First-principles data

Task: estimate the PBEsol result for YSc3In2N6 in Amm2 (-2.4% biaxial strain in the (001) plane).
Answer: E(ε) − E(0) 16.49 meV atom⁻¹ and average in-plane stress (tensile positive) -9.027 GPa

Q: What does PET-OMat-S (machine-learned potential) give for CuTa2O6 in P42/mnm (-3% uniaxial strain along [110])?
A: The E(ε) − E(0) is 4.122 meV atom⁻¹ and the longitudinal stress in uniaxial tension (+) or compression (−) is -4.979 GPa.